Computed values

Q: What does DFT-HSE06 give for the polar Pca2₁ phase of Hf0.5Zr0.5O2 with 6.25 cat.% Al and Cl on 3.12% of anion sites (stress-free, one quasi-random Hf15Zr15Al2O62Cl2 cell, single domain, axis 1 the long one and 3 along the polarization as counted from fluorite) (remark: not checked against measurements)?
A: The piezoelectric constant d33,f of a clamped film (along c) is -5.42 pm/V.

Task: estimate the DFT (LDA) result for polar o-ZrO2 with 6.25% of the cations replaced by Nd and 1.56% of the O sites left vacant as compensation ((001) film at 0% biaxial strain, one quasi-random Zr30Nd2O63 cell, single domain, axis 1 the long one and 3 along the polarization as counted from fluorite) (remark: not checked against measurements).
Answer: piezoelectric constant d33,f of a clamped film (along its normal) -5.32 pm/V